Computed values

1. Na3FeAl9Si5 (space group P-62m): PBE formation energy -0.07 eV atom⁻¹
2. C15 CaAl2: revTPSS calculated E_gap 0.00 eV
3. Pb2SnTiO6 (space group Pmm2): MACE-MPA-0 (machine-learned potential) (remark: without LO-TO splitting) highest-frequency Γ mode without LO–TO splitting 681 cm⁻¹
4. TiTaO4 (space group Cmc21): SevenNet-0 (machine-learned potential) (remark: without LO-TO splitting) highest-frequency Γ mode without LO–TO splitting 840 cm⁻¹
5. TaW3Si8 (space group C2/m): MACE-MPA-0 (machine-learned potential) formation energy -0.37 eV atom⁻¹
6. CoAlO3 (space group R-3): PET-MAD-S 1.6 (machine-learned potential) cell volume per atom 8.5 Å³/atom
7. Cu2GaAlO4 (space group P-3m1): r2SCAN+rVV10 formation energy -1.93 eV atom⁻¹
8. Al3NP2 (space group P3m1), under biaxial strain of +3% in the (0001) plane: B3LYP calculated E_gap 1.58 eV
9. CoNi2Si6 (space group I4/mmm), uniaxial strain ∥ [100]: +2%, transverse dimensions constant: r²SCAN DOS near E_F (about ±0.2 eV) 0.159 states/eV per atom
10. rock-salt NbC (space group Fm-3m): PBE DOS near E_F (about ±0.2 eV) 0.371 states/eV per atom, average v_F 8.026 10⁵ m/s
11. SnSiO4 (space group Cc): HSE06@PBE calculated E_g (direct) 4.654 eV
12. InB5N6 (space group Amm2): HSE06@PBE calculated E_gap 1.72 eV